Calculated properties

Calculations on monoclinic Nb3WSe8 (Cm, #8) (compare: mixture) with LDA against the same mixture relaxed again yield a LDA energy relative to the mixture of competing phases of 8 meV atom⁻¹.
With LDA against the same mixture relaxed again, we obtain for rhombohedral Mg8Sc15AlO32 (R-3m, #166) (compare: mixture) a LDA energy relative to the mixture of competing phases of 60 meV atom⁻¹.
Calculations on Nb3Cr3C (Fd-3m) (compare: mixture) with LDA against the same mixture relaxed again yield a LDA energy relative to the mixture of competing phases of 30 meV atom⁻¹.
With LDA against the same mixture relaxed again, we obtain for tetragonal LaRuGe (P4/nmm, #129) (compare: mixture) a LDA energy relative to the mixture of competing phases of -27 meV atom⁻¹.